Simulation summary

Crystal & Symmetry & Case & Theory & Calculated minimum direct band gap [eV] \\
\hline
Cd$_3$PBrI$_2$ & #6 & under uniaxial strain of +0.75% in the [010] direction & DSH & 2.897 \\